Experimentally, BaS (Fm-3m) has a band gap of 3.78 eV. We ran DD-r2SCANH with spin-orbit coupling on rock salt BaS and found that its calculated band gap is 3.83 eV.

We ran hybrid DFT (HSE06) on hexagonal ZnSr₂PN in P6₃/mmc, no. 194 and found that its calculated band gap is 1.73 eV.